Computed values

According to PET-OMat-S (machine-learned potential), Pt2Mo-type VNi2(001) surface (slab thickness = 15.0 Å) has a specific surface energy of 2.52 J/m^2.

According to DFT-PBEsol, AlIn4As3Sb2 (Cm) has a formation energy referenced to the Cm phases of In5As3Sb2 and Al5As3Sb2 of 5.438 meV/atom.

At the AM05 level, a neutral N-site vacancy (V_N) in zinc silicon nitride (R-3m) (relative to the pure elements, supercell of 28 atoms) (remark: doubtful: it includes the strain energy of another functional's geometry) shows an E_form of 4.46 eV.

According to DFT-PBE, the (110) surface of MgPb (P4/mmm) (15.7 Å film) has a specific surface energy of 0.44 J/m^2.

According to SevenNet-0 (machine-learned potential), Se incorporated on the O sublattice (Se_O) in niobium(II) oxide (Pm-3m) (on 1 of 12 sublattice sites) has a substitution energy of 4.93 eV.

At the DFT-PBEsol level, a neutral W-site vacancy (V_W) (next to 4 Ta and 4 W) in D03 TaW3 (calculated in a cell of 32 atoms) shows an avg. 1NN radial relaxation around the defect (+ outward, − inward) of -0.048 Å and a largest displacement of a host atom of 0.099 Å.

At the PET-MAD-S 1.6+D3(BJ) (machine-learned potential) level, As substituting for Te in trigonal Te (P3121) (1 in 27) shows a substitution energy of 0.36 eV.

At the DFT-PBEsol level, Se incorporated on the Sb sublattice (Se_Sb) in In4SbAs3 (P-43m) (on 1 of 4 sublattice sites) shows a length of lattice vector a of 6.181 Å, an average distance from the impurity site to the 4 nearest atoms of 2.735 Å and a ΔV/V (per-atom volumes) of -0.149 %.

At the DFT-PBEsol level, AlBN2 (R3m) shows a computed largest energy gap near the Fermi level of 3.010 eV and a computed HOMO-LUMO energy gap ΔEHL of 3.010 eV.

According to DFT-PBEsol, Cr incorporated on the Ta sublattice (Cr_Ta) in TaSiC2 (P63mc) (on 1 of 8 sublattice sites) (remark: doubtful: it includes the strain energy of another functional's geometry) has a substitution energy of 0.80 eV.

At the PET-OMat-S+D3(BJ) (machine-learned potential) level, Bi2Sb2S3Te3 (Cm) (remark: without LO-TO splitting) shows a highest Γ-point phonon frequency of 224 cm⁻¹.

At the DFT-PBEsol level, a neutral S-site vacancy (V_S) (next to 2 Ge and 1 Sn) in a sheet of Sn2GeS2Se4 (calculated in a cell of 27 atoms) (remark: doubtful) shows an electron affinity (EA) of 5.04 eV.